{"compound": "ordered SrHf₀.₅Zr₀.₅O₃", "space_group": "I4/m", "method": "hybrid DFT (HSE06)", "remark": "doubtful: it includes the strain energy of another functional's geometry", "mixing energy relative to SrZrO₃ and SrHfO₃ in the I4/mcm structure [meV/atom]": -0.013}